First-principles data

* gaseous Ti(OMe)4(NHMe2), name: (dimethylamine)tetramethoxotitanium: ωB97X-D3(BJ) widest O–Ti–O angle 121 °